Computed values

NiSi2 (Fm-3m, No. 225) | WC | density of states within about 0.4 eV of the Fermi level: 0.277 states/eV per atom
V2MnS4 (P-1, No. 2) | PBEsol+SOC (remark: not the ground state) | density of states within about 0.4 eV of the Fermi level: 0.757 states/eV per atom | largest spin moment on one atom: 2.771 μB | largest orbital moment on one atom, in size: 0.028 μB